Computed values

crystal; symmetry; case; method; result
Ga3AlN2As2; #6; neutral vacancy on the N sublattice (next to 2 Al and 2 Ga), 32 atoms/cell; HISS; density of states within about 0.4 eV of the Fermi energy 0.098 states/eV per atom
(001)-oriented PdBiAs surface; #198; d_slab = 6.3 Å; HSE06 hybrid DFT; work function 4.44 eV
Au2GaSn2; #36; -; r2SCAN meta-GGA; heat of formation -0.11 eV/atom
(001)-oriented ScPtIn2 surface; #63; d_slab = 7.6 Å; PET-MAD-S 1.6 (machine-learned potential); surface energy σ 1.19 J/m^2